First-principles data

* CrAgBaTe3 (space group P21/m, monoclinic), substitutional rubidium on the barium site (Rb_Ba), sublattice concentration 1/4: r2SCAN a-axis length 8.538 Å, unit cell dimension b 4.304 Å, c-axis lattice parameter 10.19 Å, mean dopant–neighbour distance over the 15 closest atoms 3.899 Å, per-atom volume change ΔV/V0 0.821 %
* Al7P2As5 (space group I-4m2, tetragonal), substitutional beryllium on the aluminum site (Be_Al) (site 2 of 4), sublattice concentration 1/14: r2SCAN a-axis length 3.949 Å, c-axis lattice parameter 39.14 Å, mean dopant–neighbour distance over the 4 closest atoms 2.267 Å, per-atom volume change ΔV/V0 -1.752 %
* La3GeSe2 (space group C2/m, monoclinic): r2SCAN a-axis length 7.558 Å, unit cell dimension b 13.13 Å, c-axis lattice parameter 4.381 Å
* Zn2Hg4Se3Te3 (space group P3m1, trigonal), substitutional copper on the zinc site (Cu_Zn) (next to 4 Se), sublattice concentration 1/6: r2SCAN a-axis length 4.379 Å, c-axis lattice parameter 21.61 Å, mean dopant–neighbour distance over the 4 closest atoms 2.534 Å, per-atom volume change ΔV/V0 -0.850 %